Q: What does r2SCAN on HSE06 geometries give for interstitial Zr in monoclinic ZrO2 [P21/c] (charge +1, spin 1/2, about C1 symmetry, nucleus: Zr with 7 O at 2.05 to 2.28 Å, 5.32 Å from the atom with the most spin) (remark: hardly checked against measurements for such a metal; the orbital term is left out, and may be large; the isotropic part lacks core polarization; in a test radical the isotropic part was over 25% off the all-electron value)?
A: The axial ⁹¹Zr hyperfine coupling b (A∥ = a + 2b) is -0.48 MHz.